1. K2SnSe3 (P-1): hybrid DFT (HSE06) calculated least direct gap 2.61 eV, calculated band gap with spin-orbit coupling 2.55 eV